| Compound | Space group | System | Theory | net magnetization [μB per atom] |
|---|---|---|---|---|
| orthorhombic WMnCo$_{2}$P$_{2}$ | Pmn2$_{1}$, no. 31 | (100) slab, 5.3-Å-thick slab | DFT (PBEsol) | 0.50 |
| monoclinic BiVP$_{2}$Br$_{2}$ | Pm, no. 6 | nanosheet, thickness of 2 layers | DFT (r2SCAN) | 0.05 |
| Fe2ScIn3S8 | R-3m | - | DFT (PBE) | 0.57 |
| Na2ReI6 | R-3 | sheet, 1 layer | rev-vdW-DF2 | 0.33 |
| orthorhombic MnCrAl$_{2}$O$_{4}$Cl$_{4}$ | Fmm2, no. 42 | nanosheet, 1L | LDA+U | 0.58 |
| manganese phosphide | - | (001)-oriented film, thickness ≈ 9 Å, As substituted for the outermost P | DFT (PBE) | 0.92 |
| Ni | Fm-3m | (111) surface, 7.9 Å film | DFT (LDA) | 0.63 |
| cubic CoFe | Pm$\bar{3}$m, no. 221 | (110) slab, 7.9-Å-thick slab | DFT (PBEsol) | 2.22 |